{"compound": "LaBiAl2O6", "space_group": "P4/mmm", "method": "r²SCAN+D3(BJ)-ATM", "E_form [eV/atom]": -2.95}
{"compound": "GeSi5", "space_group": "P3m1", "method": "PET-OMat-S (machine-learned potential)", "E_form [eV/atom]": 0.01}
{"compound": "B2NP", "space_group": "Cm", "method": "PBE+D3(BJ)", "E_form [eV/atom]": -0.40}
{"compound": "Cd3S2Se", "space_group": "P3m1", "method": "PET-MAD-S 1.6+D3(BJ) (machine-learned potential)", "E_form [eV/atom]": -0.81}
{"compound": "AuInI4", "space_group": "C2/m", "method": "LDA", "remark": "doubtful: it includes the strain energy of another functional's geometry", "E_form [eV/atom]": -0.58}
{"compound": "SnTiN2", "space_group": "R-3m", "method": "MACE-MPA-0 (machine-learned potential)", "E_form [eV/atom]": -0.43}
{"compound": "In3ScAl2N6", "space_group": "Cm", "method": "PET-OMAD-S (machine-learned potential)", "E_form [eV/atom]": -0.73}
{"compound": "As4SeS", "space_group": "P-3m1", "method": "r²SCAN+D3(BJ)", "E_form [eV/atom]": -0.02}
{"compound": "NaLiTa2O6", "space_group": "R32", "method": "PBE", "E_form [eV/atom]": -2.63}
{"compound": "Al4P3As", "space_group": "R3m", "method": "PBE+D3(BJ)", "E_form [eV/atom]": -0.56}
{"compound": "fluorite-type zirconium(II) hydride", "method": "PBEsol", "E_form [eV/atom]": -0.66, "observed": "ZrH2 (I4/mmm): formation enthalpy = -40.4 kcal/mol (single crystal, 298.15 K)"}
{"compound": "CoNi4Si10", "space_group": "R-3m", "method": "PBE", "E_form [eV/atom]": -0.38}
{"compound": "SnGe4Te5", "space_group": "R3m", "method": "revPBE", "E_form [eV/atom]": -0.15}
{"compound": "InYN2", "space_group": "R3m", "method": "PET-MAD-S 1.6+D3(BJ) (machine-learned potential)", "E_form [eV/atom]": -0.92}
{"compound": "Ta2NbMoP4", "space_group": "P3m1", "method": "LDA", "remark": "doubtful: it includes the strain energy of another functional's geometry", "E_form [eV/atom]": -0.96}
{"compound": "HfTiSi4", "space_group": "Amm2", "method": "AM05", "remark": "doubtful: it includes the strain energy of another functional's geometry", "E_form [eV/atom]": -0.69}
{"compound": "lanthanum aluminum oxide (LaAlO3)", "space_group": "I4/mcm", "method": "PBEsol", "E_form [eV/atom]": -3.42, "observed": "LaAlO3 (perovskite, R-3c): formation enthalpy = -1801.6 kJ/mol (298 K)"}
{"compound": "rhombohedral tetraboron carbide", "method": "PBEsol", "E_form [eV/atom]": -0.03, "observed": "formation enthalpy = -0.1484 eV/atom (298 K)"}
{"compound": "Sn2Ge3Si3", "space_group": "Cm", "method": "PET-MAD-S 1.6 (machine-learned potential)", "E_form [eV/atom]": 0.09}
{"compound": "ZrSiO4", "space_group": "F-43m", "method": "PBE", "E_form [eV/atom]": -3.04, "observed": "ZrSiO4 (zircon, I41/amd): formation enthalpy = -2033.4 kJ/mol, or -3.5125 eV/atom (298 K)"}
{"compound": "rhombohedral tetraaluminium tricarbide", "space_group": "R-3m", "method": "PBE", "E_form [eV/atom]": -0.16, "observed": "formation enthalpy = -209 kJ/mol (298 K)"}
{"compound": "Ca2YCP", "space_group": "P4/mmm", "method": "r²SCAN+rVV10", "remark": "doubtful: it includes the strain energy of another functional's geometry", "E_form [eV/atom]": -0.58}
{"compound": "TiBi2AlO6", "space_group": "R3", "method": "PBEsol", "E_form [eV/atom]": -2.15}
{"compound": "Sc3In2N5", "space_group": "I4/mmm", "method": "PBE", "E_form [eV/atom]": -1.01}
{"compound": "Ca2BiNbO6", "space_group": "Amm2", "method": "r²SCAN+rVV10", "E_form [eV/atom]": -2.58}
{"compound": "Mg2NiZn7O10", "space_group": "Cm", "method": "PBE+U", "E_form [eV/atom]": -1.95}
{"compound": "Au2Si", "space_group": "P63/mmc", "method": "PET-OMat-S (machine-learned potential)", "remark": "doubtful: it relaxed to a cell whose proportions differ from the given one's by over 8%", "E_form [eV/atom]": 0.18}
{"compound": "TaSiC2", "space_group": "P3m1", "method": "rSCAN", "remark": "doubtful: it includes the strain energy of another functional's geometry", "E_form [eV/atom]": -0.10}
{"compound": "wurtzite indium monoantimonide", "method": "PET-MAD-S 1.6 (machine-learned potential)", "E_form [eV/atom]": -0.23, "observed": "InSb (F-43m): formation enthalpy = -30.5 kJ/mol (298.15 K)"}
{"compound": "HfNiSi4", "space_group": "R-3m", "method": "PBEsol", "E_form [eV/atom]": -0.43}
{"compound": "AlNO4", "space_group": "P21", "method": "PBEsol", "E_form [eV/atom]": -1.11}
{"compound": "HfTiGe2", "space_group": "R-3m", "method": "SCAN", "E_form [eV/atom]": -0.60}